Computed values

Compound; Space group; Case; Theory; Remark; Result
cubic O₃Y₂; #206; Bi_Y, charge 0, on the Y site with 6 O at 2.28 Å, atom: Y with 6 O at 2.28 to 2.29 Å, 5.3 Å from the defect; PBEsol ΔSCF on r2SCAN geometries; such values missed their lab check, which had only other elements; "Y 3d XPS chemical shift vs. the equivalent site in the defect-free crystal -0.03 eV; Y 3d core-level binding energy shift relative to the average over Y sites in the perfect crystal 0.05 eV"
reaction Ir(C2H4)2(Cp)* + O* → Ir(C2H4)2* + cyclo[CH(O)CHCHCHCH]* on Ir(100); -; -; harmonic transition-state theory on r2SCAN+rVV10//rev-vdW-DF2; "the same calculation in rev-vdW-DF2 missed its lab check on barriers; the path may rise further; a lower minimum lies just before the saddle; only an estimate, as no saddle converged"; "log10 k_fwd (s⁻¹ per site, unit coverages) at 200 °C 9.0; log10 k_fwd (s⁻¹ per site, unit coverages) at 300 °C 9.5; log10 k_fwd (s⁻¹ per site, unit coverages) at 400 °C 9.8"
GaN(101̄0) with each uppermost Ga singly capped by F and each uppermost N by H, at 6.1 adsorbed HF per nm²; -; 0.99 nm² cell; r2SCAN+rVV10; a rebuilt layer, which a real surface needn't reach; "mean QTAIM (Bader) atomic charge of added F bonded to 2 Ga -0.77 e; mean length of the F-Ga bonds formed by added F with Ga coordination number 2 1.953 Å"
hydroxylated (0001) slab of hexagonal La₂O₃ (OH coverage: 10.0 nm⁻²); -; "C atom (in C4H12HfN2; bonded to 3 H and N; one of 4 alike) of the adsorbed product of the step O-H* + O-Hf(NMe2)3* → (O)2Hf(NMe2)2* + HNMe2 (earlier: Hf(NMe2)4 binds at O-H and loses NMe2 as HNMe2), coverage 0.83 per nm²"; HSE06 ΔSCF on r2SCAN+rVV10 geometries; "not checked against measurements; one of several forms of this termination; the surface is metastable, as it has a lower form; the product may have lower forms; a little less sure, as it converged slowly"; carbon 1s core-electron binding-energy shift relative to C bonded to 3 H and N in gaseous Hf(NMe2)4, averaged over 8 such atoms -1.56 eV
N-doped amorphous Ga-Zn-O (one N_O, Ga:Zn = 2:1); -; at an O site originally bonded to Ga at 1.80 Å, Ga at 1.84 Å, Zn at 2.13 Å, Fermi level at the conduction band minimum, against ½N2 and ½O2; HSE06 (relaxed in HSE06); "a learned potential made the glass; not checked against measurements, and a related check on crystals missed; one site in one model; includes a lasting rearrangement of the glass"; defect formation energy, q = 0 4.36 eV
one Ru adatom on free-standing monolayer 1H-MoS₂ with a pore made by emptying the three S columns around one ring; -; -; rev-vdW-DF2 on r2SCAN+rVV10 geometries; "not checked against measurements; assumes that the spin changes freely; leaving the opening costs more"; through-sheet diffusion barrier from the deepest site 1.10 eV
amorphous In-Ga oxide (In:Ga = 3:1); -; In atom (bonded to 6 O at 2.12 to 2.38 Å), defect-free, quenched sample 5; HSE06 on r2SCAN geometries; "such values missed their lab check, which had only other elements; a learned potential made the glass"; ¹¹⁵In NMR quadrupolar coupling parameter C_Q -185 MHz
monoclinic HfO2; P21/c; Sc on Hf's site, charge +1, spin 1, about C1 symmetry, nucleus: O with 2 Hf at 2.04 to 2.07 Å and 1 Sc at 2.16 Å, 2.56 Å from the atom with the most spin; HSE06 hybrid DFT; a lower, rearranged state exists; N_p↑ − N_p↓ in the atom's PAW sphere 0.078 electrons